Compound	System	Theory	Remark	Result
amorphous HfO2 between TiN(001) electrodes with 5.2 more O per nm²	interstitial B (2.4 Å into the amorphous HfO2 from the electrode's outer plane; nearest its centre are B at 0.0 Å, O at 1.4 Å and O at 1.4 Å) in a stack	PBEsol on r2SCAN geometries	atoms' shifts narrowly missed their lab check; one small model of the interface; the stack has a lower, rebuilt form; includes a wider rearrangement of the stack	initial-state N 1s BE with the defect minus that without it, for one atom 3.3 Å from the defect center 0.13 eV; initial-state O 1s BE with the defect minus that without it, for one atom 3.3 Å from the defect center 0.03 eV; initial-state Hf 4f BE with the defect minus that without it, for one atom 3.4 Å from the defect center 0.36 eV; initial-state O 1s BE with the defect minus that without it, for one atom 3.5 Å from the defect center -0.37 eV
Al2O3-covered Al0.25Ga0.75N(0001)	O vacancy (charge +2; 0.8 Å into the amorphous Al2O3 from the interface at the Ga face (0001) of Al0.25Ga0.75N; nearest its centre are Al at 2.1 Å, O at 2.2 Å and Al at 2.2 Å) in a stack	PBEsol on HSE06 geometries	atoms' shifts narrowly missed their lab check; one small model of the interface; the glass has partly ordered	initial-state N 1s BE with the defect minus that without it, for one atom 3.2 Å from the defect center 0.86 eV; initial-state Al 2p BE with the defect minus that without it, for one atom 3.2 Å from the defect center 0.77 eV; initial-state N 1s BE with the defect minus that without it, for one atom 3.3 Å from the defect center 0.82 eV; initial-state Al 2p BE with the defect minus that without it, for one atom 3.3 Å from the defect center 0.83 eV; initial-state Ga 2p BE with the defect minus that without it, for one atom 3.3 Å from the defect center 0.75 eV
SiO2 on polar GaN surfaces	N dangling bond (backed by three Ga) (charge 0; spin moment 1 μB; 1.0 Å into the GaN from the interface at the N face (000-1) of GaN; nearest its centre are N at 0.0 Å, Ga at 1.9 Å and Ga at 1.9 Å) in a stack	PBEsol on HSE06 geometries	atoms' shifts narrowly missed their lab check; one small model of the interface	initial-state N 1s BE with the defect minus that without it, for one atom 0.0 Å from the defect center 0.47 eV; mean initial-state Ga 2p core-electron binding energy shift (ΔCEBE) induced by the defect on 2 atoms lying 1.9 Å from its centre, the lower in value of 2 classes at that radius -0.07 eV; defect-induced chemical shift of the gallium 2p binding energy (initial state, one atom, higher-valued of 2 environments at 1.9 Å from the defect centre) -0.01 eV; defect-induced N 1s core-level binding energy shift (initial-state approximation, single atom at 2.9 Å from the defect centre, lower-valued of 2 groups there) 0.01 eV; defect-induced chemical shift of the nitrogen 1s binding energy (initial state, one atom, higher-valued of 2 environments at 2.9 Å from the defect centre) 0.07 eV; initial-state Ga 2p BE with the defect minus that without it, for one atom 2.9 Å from the defect center -0.01 eV
Si3N4 on polar Al0.25Ga0.75N surfaces	N dangling bond (backed by two Si) (charge 0; spin moment 1 μB; 3.3 Å into the amorphous Si3N4 from the interface at the metal face (0001) of Al0.25Ga0.75N; nearest its centre are N at 0.0 Å, Si at 1.7 Å and Si at 1.7 Å) in a stack	PBEsol on HSE06 geometries	atoms' shifts narrowly missed their lab check; one small model of the interface	defect-induced N 1s core-level binding energy shift (initial-state approximation, single atom at 2.8 Å from the defect centre, lower-valued of 2 groups there) -0.05 eV; defect-induced chemical shift of the nitrogen 1s binding energy (initial state, one atom, higher-valued of 2 environments at 2.8 Å from the defect centre) 0.01 eV; defect-induced N 1s core-level binding energy shift (initial-state approximation, single atom at 3.1 Å from the defect centre, lower-valued of 2 groups there) -0.05 eV; defect-induced chemical shift of the nitrogen 1s binding energy (initial state, one atom, higher-valued of 2 environments at 3.1 Å from the defect centre) 0.03 eV; initial-state N 1s BE with the defect minus that without it, for one atom 3.2 Å from the defect center -0.23 eV; average initial-state Si 2p BE shift due to the defect for 2 atoms 3.4 Å from its center 0.01 eV